Calculated properties

## Mg4PdGa3 (Pmm2, no. 25)
r2SCAN results
mean atomic volume: 18.2 Å3/atom

## Ca4Bi2O9 (P-3c1, no. 165)
r2SCAN results
enthalpy of formation: -2.25 eV per atom

## Pt6Cu5In (P2/m, no. 10), (001) facet
RPBE results
RPBE ΔE_ads(*O): 1.243 eV
OOH adsorption energy using the revised PBE functional of Hammer, Hansen and Nørskov: 3.87 eV
relative adsorption energy E_ad(O) − E_ad(OOH) at the RPBE level: -2.63 eV

## Y3In5 (Cmcm, no. 63)
r2SCAN results
magnetic moment per atom: 0.00 μB per atom